Calculated properties

Within PBEsol, Tl2CdGeO4 (space group I-4) (remark: doubtful) is found to have a CBM effective mass of 0.74 mₑ.
Within mBJ, orthorhombic KSiO₂H (space group Cmcm) is found to have a CBM effective mass of 1.46 mₑ.
Within LDA, orthorhombic stannous bromide (space group Pnma) (uniaxially strained by +3% along [001]) is found to have a CBM effective mass of 0.46 mₑ.
monoclinic Na₂YAsO₄ (space group P2/m) was studied in optB88-vdW, where its CBM effective mass equals 0.45 mₑ.
Within rVV10, monoclinic C₁₈H₈N₄O₂ (space group C2/m) (pressurized to 1 GPa) (remark: doubtful) is found to have a CBM effective mass of 1.26 mₑ.
triclinic ordered Sn₂Si₂H₃Cl₅ (space group P1̄) was studied in GLLB-SC, where its CBM effective mass equals 1.98 mₑ.
orthorhombic Ag₂MgI₄ (space group Cmmm) was studied in vdW-DF2, where its CBM effective mass equals 0.28 mₑ.
Within r2SCAN, trigonal Zr₃Pt₂NiGe₃ (space group P3m1) (biaxially strained by -0.5% in the (112̄0) plane) (remark: doubtful) is found to have a CBM effective mass of 1.17 mₑ.